Computed values

Compound & Symmetry & Case & Method & Surface energy [J/m2] \\
\hline
NaLaRh2O6 & Pmn2_1, no. 31 & (0 0 1) surface plane & r2SCAN & 1.3 \\
CsAu2Zn & R-3m, no. 166 & (0001) surface plane & r2SCAN & 0.3 \\